Ga5BP6 (P3m1), C_P (site 3 of 6), sublattice concentration 1/18 by SevenNet-l3i5 (machine-learned potential) => substitution energy E_sub 1.88 eV
Li4TaBiNb2O12 (C2) by PBE (remark: doubtful: it includes the strain energy of another functional's geometry) => enthalpy of mixing ΔH_mix from the C2/m end members Li2TaNbO6 and Li2BiNbO6 17.01 meV atom⁻¹
TiPtSi (Pnma), V_Ti[0], 24-site supercell, all Δμ = 0 relative to the elemental phases by PBEsol (remark: doubtful: it includes the strain energy of another functional's geometry) => energy of formation 3.56 eV
Cu(110) surface, film thickness 3.9 Å by PBEsol => electron work function 4.53 eV [observed: work function 4.48 eV (fcc, single crystal, (110) face, photoemission)]
MgCdZn2S4 (P3m1) by PBE+D3(BJ) => calculated Eg 1.92 eV
Cu2SO4 (Fddd), two-dimensional (2D) nanosheet, 1 layer thick by rVV10 => CBM depth below vacuum 3.63 eV
Ga2AlPAs2(100) surface (I-4m2), film thickness 7.9 Å by PBE => calculated Eg 1.11 eV
InGa (Pm-3m) by LDA (remark: doubtful) => electronic DOS in a window of about ±0.4 eV centered on the Fermi energy 0.473 states/eV per atom
Ga4SbP3 (P-43m) by r²SCAN => volume per atom 22.2 Å3/atom
Pb2SSe(11-20) surface (P3m1), film thickness 8.4 Å by LDA => ionisation energy 4.68 eV
Zn2InGa3O8 (Cm) by MACE-MPA-0+D3(BJ) (machine-learned potential) => volume per atom 11.4 Å3/atom
stishovite (SiO2) (P42/mnm), (110) surface, 5.9 Å film by HSE06@PBE => ionisation energy 9.50 eV [observed: SiO2 (amorphous): ionisation energy 9.4 eV]
Sn3Se2S4 (P-1), two-dimensional (2D) nanosheet, 2-layer by LDA => cleaving energy 0.18 J m-2
Co3Ga (P63/mmc), (0001) surface, 6.1 Å film by PBEsol => electronic DOS in a window of about ±0.2 eV centered on the Fermi energy 1.292 states/eV per atom, spin polarization near EF -68.61 %, largest local magnetic moment (spin contribution) 1.540 μ_B
NaLaTe2(10-10) surface (R-3m), film thickness 7.9 Å by HSE06@PBE => CBM depth below vacuum 3.03 eV
Cd2SeTe (R3m) by HSE06@PBE => calculated Eg 0.91 eV
In2GaAlAs4(010) surface (Cm), film thickness 8.4 Å by MS2 => ionisation energy 5.24 eV
MgSn5O6 (Pm), two-dimensional (2D) nanosheet, 2-layer by revTPSS => electron effective mass m* 0.58 mₑ
EuB6 (Pm-3m) by PBEsol => lattice parameter a 4.127 Å, crystallographic density Dx 5.124 g cm⁻³, average nearest-neighbor distance ⟨dNN⟩ 1.853 Å, shortest interatomic distance 1.657 Å [observed: a = 4.182 Å (CaB6 type), density 4.91 g/cm³ (cubic, 298 K)]
ZrCuSiP(100) surface (P4/nmm), film thickness 3.6 Å by r²SCAN => calculated Eg 0.00 eV
β-Ge3N4, Bi_Ge, sublattice concentration 1/12 by PET-OMat-S (machine-learned potential) => substitution energy E_sub 4.43 eV
MnFeB8(110) surface (P2/m), film thickness 10.0 Å by PBE (remark: doubtful) => surface formation energy 1.71 J m-2
HfTiC2(10-10) surface (R-3m), film thickness 3.7 Å by PBE => average nearest-neighbor distance ⟨dNN⟩ 2.099 Å, geometric slab thickness excluding atomic radii 2.340 Å, shortest interatomic distance 2.047 Å
NbWTe2S2, sheet by LDA => enthalpy of mixing from the two-dimensional end members NbWS4 and NbWTe4 of the same structure type -12.71 meV atom⁻¹